First-principles data

* LuScCF2 (C2/m): SevenNet-l3i5+D3(BJ) (machine-learned potential) V/N 13.6 Å³/atom